Compound; Space group; Method; ρ [g/cm^3]; avg. NN distance r_NN [angstrom]; Cell parameter a [angstrom]; c [angstrom]; avg. NN distance at the Be site (4 neighbors) [angstrom]
RbNaBe2P2; P4mm; DFT (r2SCAN); 2.619; 2.523; 3.817; 8.199; 2.276